Computed values

amorphous indium zinc oxide (In:Zn = 5:1 in atomic ratio) with interstitial hydrogen, simulation cell of 174 atoms, sample ID 4
functional: HISS
remark: a learned potential made the glass; not checked against measurements; the trap may ionise in a larger cell
transition level below conduction band (+1/-1, between each charge's most stable site): -0.55 eV